DFT results

At the HSE12s level, Al1 Hf3 N1 [#63] shows a DOS within ~0.4 eV of E_F of 0.394 states/eV per atom.
At the PET-OMat-S (machine-learned potential) level, Ca1 Ga5 Sc4 [#123] shows a formation energy of -0.55 eV per atom.